First-principles data

With r2SCAN, we obtain for the NbOI2-type phase of monolayer NbOI2 (+4% equibiaxial strain, opposite shifts of the cell's two metals, in-plane lattice fixed to the polar phase) (remark: not checked against measurements) an energy difference ΔE (this structure minus the polar one) of 18.71 meV per 8-atom cell.